First-principles data

## La₅O₂₄Y₁₁ in P1, #1
r2SCAN meta-GGA results
remark: signs depend on the cell's orientation
e21 component of the piezoelectric stress tensor: -0.03 C/m2
e22 component of the piezoelectric stress tensor: -0.06 C/m2
e23 component of the piezoelectric stress tensor: -0.10 C/m2
e24 component of the piezoelectric stress tensor: 0.03 C/m2
e25 component of the piezoelectric stress tensor: 0.01 C/m2
e26 component of the piezoelectric stress tensor: -0.02 C/m2

## ordered AgSn₀.₅Ge₀.₅S₂ in Pmn2₁, #31, valence-band holes
HSE06+SOC results
S (900 K, doping 1e+18 cm⁻³): 701 μV K⁻¹
S (900 K, doping 1e+19 cm⁻³): 503 μV K⁻¹
S (900 K, doping 1e+20 cm⁻³): 305 μV K⁻¹
S (900 K, doping 1e+21 cm⁻³): 114 μV K⁻¹

## Na₂O₇TeU in Ama2, #40, CB electrons
r²SCAN+SOC results
remark: The electrons are so heavy that they may hop rather than move in bands, which the calculation assumes
S (900 K, doping 1e+18 cm⁻³): -830 μV K⁻¹
S (900 K, doping 1e+19 cm⁻³): -634 μV K⁻¹
S (900 K, doping 1e+20 cm⁻³): -435 μV K⁻¹
S (900 K, doping 1e+21 cm⁻³): -236 μV K⁻¹

## Cu₄Sn₂Sr in I4/mcm, #140
r2SCAN meta-GGA results
vibrational free energy at 50 K: 23 meV atom⁻¹
vibrational free energy at 100 K: 17 meV atom⁻¹
vibrational free energy at 200 K: -7 meV atom⁻¹
vibrational free energy at 298 K: -43 meV atom⁻¹
vibrational free energy at 600 K: -197 meV atom⁻¹
vibrational free energy at 1000 K: -462 meV atom⁻¹

## Ga3AlN4 in P-43m
r2SCAN meta-GGA results
orientationally averaged static dielectric constant ε(0): 9.2
average polar phonon energy: 96 meV
average phonon energy ⟨ħω⟩: 56 meV

## W2TeSe3 in P3m1
r²SCAN and r²SCAN+rVV10 results
highest LO frequency of the IR-active modes: 304 1/cm

## Lu6IrO12 in R-3, at 600 K
r2SCAN meta-GGA results
phonon thermal conductivity in the a direction inside one 100 nm grain: 1.7 W m⁻¹ K⁻¹
lattice contribution to the thermal conductivity along b within one grain of size 100 nm: 1.7 W m⁻¹ K⁻¹
lattice contribution to the thermal conductivity along c within one grain of size 100 nm: 2.1 W m⁻¹ K⁻¹

## Al₁₀O₁₉Si₂ in Pm, #6
r2SCAN meta-GGA results
highest LO frequency of the IR-active modes: 1260 1/cm

## AlSiP in R3m
r²SCAN+SOC results
σ/τ at zero doping and T = 900 K: 0.0035 ×10¹⁸ per Ω m s

## ordered In₀.₈₇₅Al₀.₁₂₅As in F4̄3m, #216
r²SCAN+rVV10 results
average linear thermal expansivity at room temperature: 5.0 10⁻⁶/K
average linear thermal expansion coefficient between 300 and 1000 K: 5.4 10⁻⁶/K
fully quasi-harmonic thermal expansion coefficient at room temperature: 5.1 10⁻⁶/K
mean Gruneisen coefficient γ(300 K): 0.65
thermal pressure coefficient at room temperature: 0.92 MPa/K
volumetric expansion from zero-point vibrations relative to the static lattice: 0.31 % of volume

## rhombohedral dysprosium oxyfluoride
r2SCAN meta-GGA results
√⟨u²⟩ per Cartesian component for Dy at 298 K: 0.062 Å
√⟨u²⟩ per Cartesian component for O at 298 K: 0.072 Å
√⟨u²⟩ per Cartesian component for F at 298 K: 0.086 Å

## O₆Se₂Te in R3, #146
r²SCAN+rVV10 results
remark: has imaginary modes
softest phonon mode frequency (negative if unstable): -155 1/cm
highest phonon frequency ω_max: 813 1/cm

## CaSe₃Sr₂ in Immm, #71, at 600 K
r²SCAN+rVV10 results
lattice thermal conductivity along the a axis: 4.3 W m⁻¹ K⁻¹
κL along b: 4.5 W m⁻¹ K⁻¹
LTC along the c-axis: 4.0 W m⁻¹ K⁻¹

## AsBa₂GaSn in P2₁/m, #11
r²SCAN+SOC results
remark: The undoped crystal's own electrons and holes change the coefficient by 10 μV/K or more up to 10¹⁹ per cm³ at 300 K, up to 10²⁰ at 600 K and up to 10²⁰ at 900 K, and the second set's often at heavier doping and lower temperature too. Those values hang on the gap, and on giving electrons and holes the same relaxation time. r2SCAN usually makes a gap too narrow. HSE06 gives these bands a gap of 0.22 eV
Seebeck coefficient S of the undoped material at room temperature along the principal axis of lowest conductivity: -61 μV K⁻¹
Seebeck coefficient S of the undoped material at 600 K along the principal axis of lowest conductivity: -88 μV K⁻¹
Seebeck coefficient S of the undoped material at 900 K along the principal axis of lowest conductivity: -102 μV K⁻¹

## α-yttrium disilicate in P1̄, #2
r2SCAN meta-GGA results
vibrational free energy at 50 K: 84 meV atom⁻¹
vibrational free energy at 100 K: 83 meV atom⁻¹
vibrational free energy at 200 K: 76 meV atom⁻¹
vibrational free energy at 298 K: 62 meV atom⁻¹
vibrational free energy at 600 K: -13 meV atom⁻¹
vibrational free energy at 1000 K: -165 meV atom⁻¹

## Cd4Te3Se in R3m, holes
HSE06+SOC results
S (900 K, doping 1e+18 cm⁻³): 544 μV K⁻¹
S (900 K, doping 1e+19 cm⁻³): 366 μV K⁻¹
S (900 K, doping 1e+20 cm⁻³): 193 μV K⁻¹
S (900 K, doping 1e+21 cm⁻³): 88 μV K⁻¹

## NaTbS2 in R-3m
r2SCAN meta-GGA results
rms thermal displacement of Na atoms parallel to c at 298 K: 0.122 Å
rms thermal displacement of Na atoms normal to the c axis at 298 K: 0.136 Å
rms thermal displacement of Tb atoms parallel to c at 298 K: 0.098 Å
rms thermal displacement of Tb atoms normal to the c axis at 298 K: 0.078 Å
rms thermal displacement of S atoms parallel to c at 298 K: 0.093 Å
rms thermal displacement of S atoms normal to the c axis at 298 K: 0.087 Å

## AsCaMgPSr in Cmc2₁, #36
HSE06+SOC results
intrinsic Seebeck coefficient at 900 K: -406 μV K⁻¹

## CaGaLiN₂ in P2₁/c, #14, at 600 K
r2SCAN meta-GGA results
lattice thermal conductivity along the a axis: 3.7 W m⁻¹ K⁻¹
κL along b: 3.5 W m⁻¹ K⁻¹
LTC along the c-axis: 4.5 W m⁻¹ K⁻¹

## CaO₆SnTe in P312, #149, CB electrons
HSE06+SOC results
S (600 K, doping 1e+18 cm⁻³): -474 μV K⁻¹
S (600 K, doping 1e+19 cm⁻³): -279 μV K⁻¹
S (600 K, doping 1e+20 cm⁻³): -111 μV K⁻¹

## Co₂HfSi₂ in I4/mmm, #139
r2SCAN meta-GGA results
percent change in lattice parameter a per 1% change in volume: 0.34
relative change in cell parameter c (%) for a relative volume change of 1%: 0.31

## BaMg₂O₇Si₂ in C2/c, #15, CB electrons
r²SCAN+SOC results
S (300 K, doping 1e+18 cm⁻³): -386 μV K⁻¹
S (300 K, doping 1e+19 cm⁻³): -197 μV K⁻¹
S (300 K, doping 1e+20 cm⁻³): -61 μV K⁻¹

## BiCo2BP2O10 in P21/m
r²SCAN+U results
vibrational free energy at 50 K: 91 meV atom⁻¹
vibrational free energy at 100 K: 90 meV atom⁻¹
vibrational free energy at 200 K: 82 meV atom⁻¹
vibrational free energy at 298 K: 69 meV atom⁻¹
vibrational free energy at 600 K: -4 meV atom⁻¹
vibrational free energy at 1000 K: -151 meV atom⁻¹

## CuBC4N4 in P-43m, electrons
r²SCAN+SOC results
maximum power factor divided by relaxation time at room temperature: 24 ×10¹⁰ W/(m K² s)
maximum power factor divided by relaxation time at 600 K: 39 ×10¹⁰ W/(m K² s)
maximum power factor divided by relaxation time at 900 K: 44 ×10¹⁰ W/(m K² s)

## CuInSiSe4 in I-4
r²SCAN+rVV10 results
highest phonon frequency ω_max: 439 1/cm
highest LO phonon frequency at Γ: 432 1/cm
centroid of the phonon DOS: 173 1/cm
θD (from mean phonon frequency): 332 K
width of the widest forbidden frequency range between phonon bands: 132 1/cm
E_ZPE: 32.2 meV atom⁻¹

## LiCl·H₂O in Cmcm, #63
r2SCAN meta-GGA results
highest phonon frequency ω_max: 3569 1/cm
highest LO phonon frequency at Γ: 3569 1/cm
centroid of the phonon DOS: 828 1/cm
θD (from mean phonon frequency): 1589 K
width of the widest forbidden frequency range between phonon bands: 1775 1/cm
E_ZPE: 154.0 meV atom⁻¹

## C₂Hf₃N in Immm, #71
r2SCAN meta-GGA results
room-temperature resistivity: 11.0 μΩ cm

## CsCl-type LiAg in Pm-3m, holes
r²SCAN+SOC results
remark: The undoped crystal's own electrons and holes change the coefficient by 10 μV/K or more up to 10²⁰ per cm³ at 300 K, up to 10²¹ at 600 K and up to 10²¹ at 900 K, and the second set's often at heavier doping and lower temperature too. Those values, of which some even have their sign reversed, hang on the overlap, and on giving electrons and holes the same relaxation time. r2SCAN can close a real gap. HSE06 gives these bands no gap
S (600 K, doping 1e+18 cm⁻³): -6 μV K⁻¹
S (600 K, doping 1e+19 cm⁻³): -6 μV K⁻¹
S (600 K, doping 1e+20 cm⁻³): -6 μV K⁻¹
S (600 K, doping 1e+21 cm⁻³): -6 μV K⁻¹

## Bi₁₂O₂₀Sn in I23, #197, valence-band holes
r²SCAN+SOC results
S (600 K, doping 1e+18 cm⁻³): 711 μV K⁻¹
S (600 K, doping 1e+19 cm⁻³): 513 μV K⁻¹
S (600 K, doping 1e+20 cm⁻³): 318 μV K⁻¹
S (600 K, doping 1e+21 cm⁻³): 142 μV K⁻¹

## ScSbSe3 in P21/m, at 300 K
r²SCAN+rVV10 results
cubic force at classical thermal amplitudes (% of harmonic): 19
percentage of the inverse lifetime of heat-carrying phonons due to four-phonon collisions: 4
tunnelling contribution as a percentage of thermal conductivity: 3

## SrCaCuO3 in Imm2
r²SCAN and HSE06 results
static relative permittivity: 14.3

## La2MgPdO6 in P21/c, at 600 K
r2SCAN meta-GGA results
phonon thermal conductivity: 2.4 W m⁻¹ K⁻¹
isotopically pure lattice thermal conductivity: 2.4 W m⁻¹ K⁻¹
lattice thermal conductivity at a grain size of 100 nm: 2.0 W m⁻¹ K⁻¹
lattice thermal diffusivity (D_lat): 0.77 mm²/s
isochoric heat capacity Cv: 3.15 MJ/(m³ K)
anharmonic phonon line width in % of frequency (heat-capacity-weighted average): 4.8